Calculated properties

ZnCu2GeTe4 (No. 121), point defect Nb(Cu), substitution level 1/8 by GGA-PBEsol (remark: doubtful: the moment doesn't fit the electron count, so bands are partly filled on this k-mesh) -> M_tot per cell 0.646 μ_B, max. atomic spin moment ms 0.439 μ_B
VAl2Cl8 (C2/c), neutral Al vacancy, 44-atom cell by LDA -> M_tot per cell 9 μ_B, max. atomic spin moment ms 2.632 μ_B